## B-doped Ag Σ5(310) grain boundary
VASP (PBEsol) results
γGB: 0.421 J/m2
interfacial work of separation: 2.07 J/m2
energy of segregation of the least tightly bound solute: -0.353 eV
excess free volume per unit boundary area: 0.597 angstrom

## Fe Σ5(210) with B and Y
Our DFT code (PBE) results
γGB: -2.58 J/m2
grain boundary segregation energy: -2.37 eV per solute
excess free volume per unit boundary area: 1.42 angstrom